Compound	Space group	System	Functional	WF [eV]
ordered NbW$_{0.5}$Mo$_{1.5}$	Cmmm, No. 65	(010) surface, 20.2 Å thick film	PBEsol	4.59
Sc$_4$Ir$_3$Ag	R-3m, No. 166	(11-20) surface, 11.4 Å thick film	HSE06	3.91